We ran r2SCAN+rVV10 on a single Cu adatom on O-covered Pt(111) (θ_O = 0.25 ML) (remark: the program warned about an electronic state; the added element's arrangement is assumed) and found that its nearest-neighbor Pt distance at the lowest-energy site is 2.46 Å, its elevation above the unadsorbed surface's outermost atom at the energetically lowest site is 0.69 Å, its Bader charge in the ground-state adsorption site is 0.45 e and its unsigned Hirshfeld spin moment of the adatom in its ground-state adsorption site is 0.00 Bohr magnetons.